When GeSi8C9 [P3m1, #156] is calculated with r²SCAN+rVV10, the E_g(+1% in-plane strain) − E_g(unstrained) is 108 meV.